BaVAg6 (space group P4/nmm); r²SCAN; density: 8.11 g/cm³; energy above competing phases: 69 meV/atom; cohesive energy: 3.05 eV/atom; states at Fermi level: 0.40 per eV per atom
trigonal NiCo2 (space group P-3m1); r2SCAN+rVV10; density: 9.30 g/cm³; energy above competing phases: 36 meV/atom; cohesive energy: 4.95 eV/atom; states at Fermi level: 0.80 per eV per atom
monoclinic Hf2NiO5 (space group Pc); r2SCAN+U; largest atomic moment: 1.67 μB; magnetisation: 0.00 T; lead of parallel spins over the best other order: -55 meV per magnetic atom
orthorhombic ThMnO3 (space group Pnma); r2SCAN+U; weak magnetisation μ0M: 7.1 mT